DFT results

DFT (r2SCAN) run on Ac2Mn2S5 in C2/m finished: net moment = 0.00 μB per atom